crystal; space group; case; theory; remark; result; observed
Ti3C2P; No. 194; -; DFT-PBEsol; -; "density of states within about 0.4 eV of the Fermi energy 0.392 states/eV per atom; isotropic shear modulus μ (Hill approximation) 130.5 GPa; isotropic Young's modulus in the Voigt–Reuss–Hill (VRH) scheme 326.5 GPa; elastic tensor component C11 339.1 GPa; elastic tensor component C12 149.3 GPa; elastic tensor component C13 152.2 GPa"; -
Hg3Zn3S4Te2; Cm; -; PET-OMat-S (machine-learned potential); -; bulk modulus 48 GPa; -
K2Tl3InBr6; No. 5; biaxial ε∥ = +1.5%, (001) plane; DFT-PBEsol; -; "strain energy per atom 0.805 meV/atom; mean biaxial stress (tension positive) 0.244 GPa"; -
CdAlB4; Immm; on the lattice of MgAlB4; DFT-r2SCAN; -; "average nearest-neighbor distance 1.965 Å; Cd-site bond length averaged over the 12 nearest neighbours 2.429 Å"; -
CaBi; No. 194; biaxial ε∥ = -0.8%, (0001) plane; r2SCAN+SOC; -; "density of states within about 0.2 eV of the Fermi energy 0.326 states/eV per atom; ⟨vF⟩ 7.573 10⁵ m/s; mean biaxial stress (tension positive) -0.655 GPa"; -
TaAgPtPd; I-4m2; on the lattice of TaRhPtPd; DFT (LDA); -; "density of states within about 0.2 eV of the Fermi energy 0.878 states/eV per atom; ⟨vF⟩ 2.491 10⁵ m/s"; -
ZrTi5O3; No. 157; -; SevenNet-0 (machine-learned potential); -; cell volume per atom 12.8 Å3/atom; -
MoAlN2; No. 141; -; PET-OMat-S (machine-learned potential); -; "elastic tensor component C11 418.4 GPa; elastic tensor component C12 236.9 GPa; elastic tensor component C13 109.5 GPa; elastic tensor component C33 665.9 GPa; elastic tensor component C44 -328.3 GPa"; -
In3AlP2As2; Pmm2; -; DFT-r2SCAN; -; "lattice parameter a 4.160 Å; lattice constant b 4.173 Å; cell length c 11.80 Å; density 4.729 g/cm3; average nearest-neighbor distance 2.528 Å"; -
CsRb2InBr2Cl2; No. 10; -; DFT-r2SCAN; -; CBM effective mass 0.75 m_0; -
SrGaB2O6; R-3; -; MVS; -; theoretical E_gap 0.00 eV; -
SiSe2; No. 122; ε_biax = +3.6% in the (001) plane, all other strains zero; HSE03; -; theoretical E_gap 3.31 eV; unstrained SiSe2 (phase not stated): band gap 2.4 eV
BaSrMgP2; No. 8; -; DFT-r2SCAN; -; formation enthalpy -1.21 eV/atom; -
ScSb3STe5; No. 160; -; DFT-HSE06; -; CBM effective mass 0.19 m_0; -
ordered GaP0.875As0.125; No. 160; -; DFT-PBEsol; -; "minimum optical phonon frequency ω_min at the Γ point (imaginary modes negative) 38.07 cm^-1; average κL at 300 K 43.96 W/m·K; lattice contribution to the thermal conductivity normal to the c axis at 300 K 49.80 W/m·K; lattice thermal conductivity in the c direction at 300 K 32.28 W/m·K; orientation-averaged phonon thermal conductivity at 300 K for isotopically pure material 46.34 W/m·K"; -
B3As2Sb; No. 156; -; r2SCANh; -; theoretical E_gap 1.35 eV; -
WC-type NbN; -; at p = 5 GPa; r2SCAN+rVV10; -; density of states within about 0.2 eV of the Fermi energy 0.091 states/eV per atom; -
HfTiNbN3; No. 107; at p = 1.5 GPa; PBEsol+DMFT; -; "largest long-lived d-shell local moment in the paramagnetic state 0.093 Bohr magnetons; max. instantaneous d moment 1.601 Bohr magnetons; m*/m_band 1.140"; -
CaZn5Te6; No. 156; -; DFT-r2SCAN; -; "density 5.104 g/cm3; average nearest-neighbor distance 2.675 Å; lattice parameter a 4.381 Å; cell length c 22.17 Å; Ca-site bond length averaged over the 4 nearest neighbours 2.987 Å"; -
CdZn3SeTe3; No. 25; -; PET-OMat-S (machine-learned potential); -; minimum optical phonon frequency ω_min at the Γ point (imaginary modes negative) 42.39 cm^-1; -
Cd3STe2; No. 44; -; PBEsol+D4+SOC; -; theoretical E_gap 0.39 eV; -
antiperovskite Sr3SnO; -; -0.8% axial strain in the [001] direction; optPBE-vdW; without LO-TO splitting; maximum zone-center phonon frequency (no LO-TO splitting) 261 cm^-1; -
MgCd2Hg3Te6; No. 156; -; DFT-PBEsol; -; cell volume per atom 34.2 Å3/atom; -
SrFe2S4; No. 87; -; DFT-PBEsol; -; Debye temperature from elastic wave velocities 272.4 K; -